First-principles data

| compound | symmetry | functional | bulk elastic modulus [GPa] |
|---|---|---|---|
| Ni3Sn4 | C2/m | DFT (r2SCAN) | 113 |